At the r²SCAN+rVV10 level, monoclinic SbP5 (space group Cm) shows a V/N of 23.3 A^3/atom.

At the HSE06 level, a random substitutional alloy of LaY0.5Ti0.5O3 (space group Pnma) shows a calculated bandgap energy of 2.31 eV.